First-principles data

Cd2SnS4 (I-42m) by r2SCAN -> hole effective mass (harmonic mean over directions) 0.901 m0, highest Γ-point phonon frequency of the simulation cell 349.3 1/cm
Al4Pt4VTa3 (P-43m, no. 215) by HISS -> hole effective mass (harmonic mean over directions) 0.305 m0, energy of mixing ΔE_mix (reference states: TaPtAl and VPtAl, both in space group F-43m) 16.36 meV per atom